Crystal	Space group	Theory	Position of the strongest Raman peak [1/cm]	% of total integrated Raman intensity in the dominant peak	Raman efficiency of the strongest peak [×10⁻⁹ per cm per sr]	Total Raman scattering efficiency S [×10⁻⁹ per cm per sr]	Average electronic dielectric constant
AgCuAl2O4	P-6m2	r2SCAN	738	50	460	920	5.30